DFT results

Formula; Space group; Case; Theory; Result
PtW8; #139; -; SCAN+rVV10; DOS within ~0.2 eV of E_F 0.730 states/eV per atom
PtTi4Al5; P4/m; -; DFT-LDA; DOS within ~0.2 eV of E_F 0.619 states/eV per atom
C15b Ni4YMg; -; +2% uniaxial deformation along [110]; HSE06 hybrid DFT; DOS within ~0.2 eV of E_F 0.354 states/eV per atom
B11 TiAu; P4/nmm; -1.6% uniaxial strain along [001]; GGA-PBEsol; "DOS within ~0.2 eV of E_F 0.520 states/eV per atom; avg. Fermi velocity v_F 3.953 10⁵ m/s; strain energy 1.689 meV/atom; longitudinal stress in uniaxial tension (+) or compression (−) -2.197 GPa"
TaWN2; P-6m2; -2.4% biaxial strain in the (0001) plane; GGA-PBEsol; "DOS within ~0.2 eV of E_F 0.371 states/eV per atom; avg. Fermi velocity v_F 6.174 10⁵ m/s; strain energy 30.40 meV/atom; direction-averaged in-plane stress σ_ip (positive for tension) -20.41 GPa"
CdAg4La5; #123; under biaxial strain of +2% in the (001) plane; r2SCAN meta-GGA; "DOS within ~0.2 eV of E_F 0.935 states/eV per atom; direction-averaged in-plane stress σ_ip (positive for tension) 1.163 GPa"
CoPd2; C2/m; no spin; r2SCAN-L; DOS within ~0.2 eV of E_F 2.376 states/eV per atom
In2Pd2AgAu; #156; -; revTPSS; DOS within ~0.2 eV of E_F 0.384 states/eV per atom